Computed values

[r²SCAN + Kubo-Greenwood on PBEsol geometries] AlRu (Pm-3m), randomly distributed Mg_Ru substitutional defects, concentration 24% on the ruthenium sublattice, 11.8 per 100 sites overall, frozen ions, orientationally averaged: residual electrical resistivity = 117 μΩ·cm, specific residual resistivity of the defects ρ_0/c = 9.9 μΩ cm per % of sites
[LDA + Kubo-Greenwood on PBEsol geometries] SiTi (Pnma), randomly distributed F_Si substitutional defects, concentration 12% on the silicon sublattice, 6.2 per 100 sites overall, frozen ions, orientationally averaged (remark: may be somewhat high, as the method gives the perfect crystal a resistivity too; the host has few or slow carriers, so it may be off severalfold; many defects may have changed form on relaxing): residual electrical resistivity = 197 μΩ·cm, specific residual resistivity of the defects ρ_0/c = 32 μΩ cm per % of sites
[LDA + Kubo-Greenwood on PBEsol geometries] Al3Sc (Pm-3m), randomly distributed Mg_Al substitutional defects, concentration 8% on the aluminum sublattice, 5.8 per 100 sites overall, frozen ions, orientationally averaged: residual electrical resistivity = 10.6 μΩ·cm, specific residual resistivity of the defects ρ_0/c = 1.8 μΩ cm per % of sites
[LDA + Kubo-Greenwood on PBEsol geometries] Al2Cu (I4/mcm), randomly distributed Ta_Al substitutional defects, concentration 18% on the aluminum sublattice, 11.9 per 100 sites overall, frozen ions, orientationally averaged: residual electrical resistivity = 116 μΩ·cm, specific residual resistivity of the defects ρ_0/c = 9.7 μΩ cm per % of sites
[PBEsol + Kubo-Greenwood] Rh (Fm-3m), randomly distributed Ru_Rh substitutional defects, concentration of 5.8 per 100 host sites, no thermal vibrations, isotropic average (remark: the extrapolation to zero broadening is over 20% unsure): residual electrical resistivity = 2.8 μΩ·cm, specific residual resistivity of the defects ρ_0/c = 0.49 μΩ cm per % of sites
[r²SCAN + Kubo-Greenwood on PBEsol geometries] W (Im-3m), randomly distributed Ir_W substitutional defects, concentration of 12.0 per 100 host sites, no thermal vibrations, isotropic average: residual electrical resistivity = 55.7 μΩ·cm, specific residual resistivity of the defects ρ_0/c = 4.6 μΩ cm per % of sites
[r²SCAN + Kubo-Greenwood on PBEsol geometries] Ru30Al45C25 as a non-crystalline solid, simulated melt quench, clamped nuclei (remark: this method missed its lab check on glasses; the true value may be far higher, owing to localization; some light atoms bonded to each other; not fully relaxed; a learned potential made the glass): residual electrical resistivity = 401 μΩ·cm
[PBEsol + Kubo-Greenwood] Al (Fm-3m), randomly distributed Mg_Al substitutional defects, concentration of 5.8 per 100 host sites, no thermal vibrations, isotropic average: residual electrical resistivity = 2.4 μΩ·cm, specific residual resistivity of the defects ρ_0/c = 0.42 μΩ cm per % of sites
[PBEsol + Kubo-Greenwood] AlCo (Pm-3m), randomly distributed Al vacancies, Mott two-current model, 6.1 in every 100 lattice sites, equivalent to 12% of Al sites, spins initialized ferromagnetically, lattice vibrations neglected, direction-averaged (remark: spin mixing could raise it; not fully relaxed): residual electrical resistivity = 50.5 μΩ·cm, specific residual resistivity of the defects ρ_0/c = 8.2 μΩ cm per % of sites
[LDA + Kubo-Greenwood on PBEsol geometries] HfN (Fm-3m), randomly placed F atoms on N sites, 2.9 per 100 lattice sites, or 6% of the N sites, atoms at rest, averaged over directions: residual electrical resistivity = 28.2 μΩ·cm, specific residual resistivity of the defects ρ_0/c = 9.8 μΩ cm per % of sites
[PBEsol + Kubo-Greenwood] Al2Pt (Fm-3m), disorder due to antisite defects, long-range order parameter S = 0.74, with 1 fully ordered and 0 fully disordered, static lattice, directionally averaged (remark: not checked against measurements; spin-orbit coupling, which is left out, would probably raise it): residual electrical resistivity = 42.4 μΩ·cm
[PBEsol + Kubo-Greenwood] Cu (Fm-3m), randomly distributed Mg_Cu substitutional defects, concentration of 5.8 per 100 host sites, no thermal vibrations, isotropic average: residual electrical resistivity = 3.4 μΩ·cm, specific residual resistivity of the defects ρ_0/c = 0.59 μΩ cm per % of sites
[r²SCAN + Kubo-Greenwood on PBEsol geometries] amorphous Ru30Si45N25, melt-quenched, atoms at rest (remark: this method missed its lab check on glasses; the true value may be far higher, owing to localization; glasses richer in Si come out far too low; quenched so fast that a real film may be bonded otherwise; a learned potential made the glass): residual electrical resistivity = 781 μΩ·cm
[PBEsol + Kubo-Greenwood] AlNi (Pm-3m), randomly distributed F_Ni substitutional defects, concentration 12% on the nickel sublattice, 6.1 per 100 sites overall, frozen ions, orientationally averaged (remark: many defects may have changed form on relaxing): residual electrical resistivity = 59.4 μΩ·cm, specific residual resistivity of the defects ρ_0/c = 9.7 μΩ cm per % of sites
[PBEsol + Kubo-Greenwood] NiSi2 (Fm-3m), randomly distributed W_Ni substitutional defects, concentration 9% on the nickel sublattice, 2.9 per 100 sites overall, frozen ions, orientationally averaged: residual electrical resistivity = 64.3 μΩ·cm, specific residual resistivity of the defects ρ_0/c = 22 μΩ cm per % of sites
[LDA + Kubo-Greenwood on PBEsol geometries] Al3Ni5 (Cmmm), randomly distributed Ni_Al substitutional defects, Mott two-current model, 6.2 in every 100 lattice sites, equivalent to 17% of Al sites, spins initialized ferromagnetically, lattice vibrations neglected, direction-averaged (remark: spin mixing could raise it): residual electrical resistivity = 68.0 μΩ·cm, specific residual resistivity of the defects ρ_0/c = 11 μΩ cm per % of sites